First-principles data

According to r2SCAN, orthorhombic Ce2NiPtSn2 (space group Pmc21) (remark: the magnetic order is undecided) has a total magnetic moment per atom of 0.00 μB/atom.
At the r²SCAN+U level, Mn7(PO4)6 (space group P-1) shows a modulus of rigidity of 33 GPa and a modulus of elasticity of 86 GPa.
According to r²SCAN+rVV10, triclinic PtTeCl2 (space group P-1) has a calculated E_gap of 1.30 eV.
At the r2SCAN level, Dy2CO (space group I41/amd) shows a K_0 of 145 GPa.